Simulation summary

compound	system	functional	effective coordination number of magnesium	average bond distance of Mg to its bonded neighbors [angstrom]	effective coordination number of zirconium	average bond distance of Zr to its bonded neighbors [angstrom]	effective coordination number of oxygen	average bond distance of O to its bonded neighbors [angstrom]
monoclinic P21/c phase of ZrO₂ with 3.12 cat.% Mg, a compensating O-vacancy site fraction of 1.56% and an uncompensated one of 1.56%	stress-free, one quasi-random Zr31MgO62 cell	r2SCAN+rVV10	5.7	2.113	6.5	2.136	3.4	2.137